Q: What does r²SCAN+rVV10 give for a surface Si atom (bonded to H and 2 Si, and to O of the adsorbate; level with the adsorbate-free surface's top heavy atom) beside reacted MoOCl4 (split into Cl4Mo (on H) and O (on Si)) on Si(100)-(2×1) with the dangling bond of every dimer atom saturated by one H (0.85 nm⁻² coverage) (remark: other products may be lower)?
A: The length of the Si–H bond is 1.52 angstrom, the bond length d(Si-Si) is 2.34 angstrom and the length of the Si-O bond to the adsorbed species is 1.64 angstrom.